{"compound": "Pb5S3Se3Sn", "space_group": "P4/mmm", "method": "hybrid DFT (HSE06)", "volume [Å³/atom]": 27.6}
{"compound": "CdSe5Sn4", "space_group": "I4/mmm", "method": "DFT-PBEsol", "volume [Å³/atom]": 25.6}
{"compound": "Al2Mo2TaW3", "space_group": "C2", "system": "under biaxial strain of -1% in the (001) plane", "method": "EAM (force field)", "volume [Å³/atom]": 16.6}
{"compound": "Mo5NbW4", "space_group": "P4/mmm", "method": "PET-OMat-S (machine-learned potential)", "Voigt–Reuss–Hill shear modulus [GPa]": 121.0, "polycrystalline Young's modulus (Hill) [GPa]": 314.4, "elastic modulus C11 [GPa]": 454.2, "elastic modulus C12 [GPa]": 165.7, "elastic modulus C13 [GPa]": 163.0, "elastic modulus C33 [GPa]": 450.0}
{"compound": "HgO6Ta2", "space_group": "P42/mnm", "method": "BEEF-vdW", "B0 [GPa]": 171}
{"compound": "CuLa3", "space_group": "Pnma", "system": "under biaxial strain of +0.75% in the (001) plane", "method": "DFT-PBEsol", "calculated energy gap [eV]": 0.00}
{"compound": "B3InNP3", "space_group": "Pm", "method": "DFT (r2SCAN)", "unit-cell parameter a [angstrom]": 5.698, "unit-cell parameter b [angstrom]": 2.672, "lattice constant c [angstrom]": 7.449, "density [g/cm³]": 3.934, "average nearest-neighbor distance ⟨dNN⟩ [angstrom]": 1.884, "lattice parameter β (conventional cell) [°]": 108.9}
{"compound": "C2Fe2Sm", "space_group": "I4/mmm", "method": "PET-OMat-S (machine-learned potential)", "elastic modulus C44 [GPa]": 59.04, "Hill-averaged Poisson ratio": 0.273, "longitudinal wave velocity of the polycrystalline aggregate [km s⁻¹]": 5.773, "transverse wave speed cT in a polycrystalline solid [km s⁻¹]": 3.226, "θD^el [K]": 470.0}
{"compound": "Al4CuNi3", "space_group": "Pmmm", "system": "in the Pt3CuAl4 lattice", "method": "DFT (r2SCAN)", "reflectance at 589 nm [%]": 56.23, "589 nm refractive index": 2.645, "extinction coefficient at 589 nm": 3.300, "193 nm refractive index": 1.129, "extinction coefficient at 193 nm": 2.275}
{"compound": "Pb7S6Se", "space_group": "R-3", "method": "hybrid DFT (HSE06)", "calculated energy gap [eV]": 0.90}
{"compound": "RhTa", "space_group": "R-3m", "method": "PET-MAD-S 1.6 (machine-learned potential)", "remark": "without LO-TO splitting", "highest phonon wavenumber at q = 0 (without LO–TO splitting) [cm^-1]": 187}
{"compound": "AgPo2Y", "space_group": "Fd-3m", "method": "DFT-PBEsol", "volume [Å³/atom]": 29.9}
{"compound": "Au4Ga4Ni3PdPt4", "space_group": "I4mm", "method": "DFT (LDA)", "remark": "doubtful: it includes the strain energy of another functional's geometry", "formation energy per atom [eV atom⁻¹]": -0.31}
{"compound": "CuNiCl3I", "space_group": "P1", "method": "hybrid DFT (HSE06)", "remark": "not the ground state", "magnetic moment per atom [μB/atom]": 0.50}
{"compound": "Hf4C3O", "space_group": "R-3m", "method": "MACE-MPA-0 (machine-learned potential)", "volume [Å³/atom]": 12.4}
{"compound": "Co2FeNPd", "space_group": "P4/mmm", "method": "PET-OMat-S (machine-learned potential)", "lowest Γ-point phonon frequency excluding acoustic modes (imaginary reported as negative) [cm^-1]": 128.9}
{"compound": "AuSbZn", "space_group": "P63mc", "system": "under biaxial strain of +1.5% in the (0001) plane", "method": "DFT-PBEsol", "(0001) out-of-plane strain [%]": -1.464}
{"compound": "AlC3Hf4", "space_group": "P63/mmc", "system": "under biaxial strain of +1% in the (11-20) plane", "method": "DFT (r2SCAN)", "(11-20) out-of-plane strain [%]": -0.423}
{"compound": "Cu2Se3Si", "space_group": "P21/c", "system": "under biaxial strain of +1.5% in the (001) plane", "method": "DFT-PBEsol", "direction-averaged hole mass mh (harmonic mean) [m_e]": 1.179, "energy relative to the unstrained structure [meV per atom]": 2.328, "average in-plane stress (tensile positive) [GPa]": 1.248}
{"compound": "Ag2AuCu5", "space_group": "Amm2", "method": "EAM (force field)", "volume [Å³/atom]": 14.2}
{"compound": "Co6CuTi5", "space_group": "Immm", "system": "+3% [001] uniaxial strain", "method": "DFT (r2SCAN)", "maximum first-shell bond length around titanium [angstrom]": 2.992, "avg. transverse strain εT [%]": -1.208}
{"compound": "HfN5Ta2Ti2", "space_group": "R-3m", "method": "BEEF-vdW", "calculated energy gap [eV]": 0.00}
{"compound": "AgPd3", "space_group": "Cmmm", "method": "DFT-PBEsol", "DOS within ~0.2 eV of EF [states/eV per atom]": 1.139, "average band velocity magnitude at EF [10⁵ m/s]": 3.314, "Voigt–Reuss–Hill shear modulus [GPa]": 59.39, "polycrystalline Young's modulus (Hill) [GPa]": 160.6, "Hill-averaged Poisson ratio": 0.352, "longitudinal wave velocity of the polycrystalline aggregate [km s⁻¹]": 4.686}
{"compound": "Nb2Sn", "space_group": "I4/mmm", "method": "PET-MAD-S 1.6 (machine-learned potential)", "formation energy per atom [eV atom⁻¹]": -0.13}